Computed values

According to PBEsol, the scandium indium nitride Sc4InN5 (space group I4/mmm, no. 139) (-0.75% biaxial strain in the (001) plane) has a calculated smallest direct gap of 0.161 eV.

According to PBEsol, Heusler Ga2IrLi has a density of states within about 0.2 eV of the Fermi level of 0.384 states/eV per atom, a mean Fermi velocity of 8.197 10⁵ m/s, a Drude plasma energy (mean over directions) of 7.444 eV and a resistivity times mean free path, ρλ (mean over directions) of 8.068 10⁻¹⁶ Ω m².

According to CHGNet 0.3.0 (machine-learned potential), SnWO5 (space group Pm) (remark: without LO-TO splitting) has a highest zone-center phonon of 847 cm⁻¹.

According to r2SCAN, Pb5SSe4 (space group Immm, no. 71) (+3.6% uniaxial strain along [001], other dimensions held) has a mean distance to the nearest neighbour of 3.068 Å, a shortest distance from S to its first shell of neighbours of 3.057 Å and a longest distance from S to its first shell of neighbours of 3.072 Å.

According to r2SCAN, the lanthanum nickel vanadium oxide LaNi2VO7 (space group Pmmn, no. 59) has a magnetic moment of 0.00 μB per atom.

According to PBEsol, intermetallic NaIn3 (space group Pm-3m, no. 221) has a Drude plasma energy (mean over directions) of 8.580 eV and a resistivity times mean free path, ρλ (mean over directions) of 8.518 10⁻¹⁶ Ω m².

According to PET-OMat-S (machine-learned potential), the indium aluminum nitride InAlN2 (space group Pmc21, no. 26) has a volume of 13.1 Å³ per atom.

According to PBEsol, HfSiC2 (space group P3m1) has a volume of 13.0 Å³ per atom.

According to optB88-vdW, Mg3Pb5S7Se (space group R3m, no. 160) (remark: doubtful: it includes the strain energy of another functional's geometry) has a formation energy of -1.06 eV per atom.

At the PBE level, As5In6Sb (space group Pm, no. 6) shows a formation energy of -0.21 eV per atom.

According to PBE, the magnesium cadmium mercury selenide MgCd2HgSe4 (space group Pmm2, no. 25) (+1.5% uniaxial strain along [010]) has a lattice constant a of 4.372 Å, a lattice constant b of 8.834 Å, a lattice constant c of 6.094 Å, a density of 5.402 g/cm³, a mean distance to the nearest neighbour of 2.650 Å and a shortest distance from Hg to its first shell of neighbours of 2.706 Å.

According to MACE-MPA-0 (machine-learned potential), the strontium lead titanium oxide SrPbTi2O6 (space group Pmm2, no. 25) (+0.8% biaxial strain in the (100) plane) has an energy relative to the unstrained cell of 0.739 meV/atom and a mean in-plane stress, positive in tension of 1.119 GPa.

According to PBE, the strontium lead zirconium oxide SrPbZr2O6 (space group I-42m, no. 121) (-3% biaxial strain in the (001) plane) (remark: doubtful) has a hole mass (harmonic mean over directions) of 1.114 m_e.

According to LDA, intermetallic CaCdSn (space group P-62m, no. 189) (+1.12% shear strain between [11-20] and [1-100]) has a mean distance to the nearest neighbour of 2.961 Å, a shortest distance from Sn to its first shell of neighbours of 2.835 Å and a longest distance from Sn to its first shell of neighbours of 3.189 Å.

According to PBEsol, HfV (space group R-3m) has a density of states at the Fermi level of 1.855 states/eV per atom and a mean Fermi velocity of 3.570 10⁵ m/s.

At the PBE+D3(BJ) level, SSeW (space group P3m1, no. 156) (-1.5% uniaxial strain along [11-20]) shows a volume of 18.4 Å³ per atom.